First-principles data

AuPd<sub>3</sub>Ti (space group #2) / r2SCAN / states at Fermi level with spin-orbit coupling: 0.44 per eV per atom
Cd<sub>2</sub>OS (space group #8) / r2SCAN shifted to the HSE06 gap / refractive index at long wavelengths: 2.35 / electronic permittivity: 5.53 / refractive index at 589 nm: 2.42 / birefringence at long wavelengths: 0.027 / birefringence at 589 nm: 0.178 / onset of direct absorption at 1 per μm: 1.26 eV
Cs3Cu2CdBr9 (space group P-3m1) / r2SCAN+U+rVV10 / interband ε2 (0.5 eV): 14 / interband ε2 (0.75 eV): 9.4 / interband ε2 (1 eV): 2.7 / interband ε2 (1.25 eV): 1.9 / interband ε2 (1.5 eV): 1.5 / interband ε2 (2 eV): 0.57
Al<sub>15</sub>Ir<sub>7</sub>Ti<sub>8</sub> (space group #44) / r2SCAN / elastic constant (C11): 314 GPa / elastic constant (C12): 92.4 GPa / elastic constant (C13): 122 GPa / elastic constant (C22): 318 GPa / elastic constant (C23): 112 GPa / elastic constant (C33): 290 GPa
AgCl<sub>6</sub>K<sub>2</sub>Rh (space group #164) / r2SCAN+rVV10 / electron density of states mass: 3.4 m_e / effective density of conduction states at 300 K: 1.6e+20 per cm³ / distance to the next conduction band: 0.38 eV / hole mass: 3.0 m_e / hole density of states mass: 5.7 m_e / effective density of valence states at 300 K: 3.4e+20 per cm³
Co<sub>4</sub>Si<sub>10</sub>Y<sub>5</sub> (space group #127) / r2SCAN / mean Bader basin volume (Y): 14.2 Å³ / mean Bader basin volume (Co): 14.6 Å³ / mean Bader basin volume (Si): 18.2 Å³
perovskite CaH<sub>3</sub>Pd / r2SCAN / volume: 10.1 Å³/atom
Cs2SrPa2S7 (space group I4/mmm) / r2SCAN+rVV10 / distance to the next valence band: 0.00 eV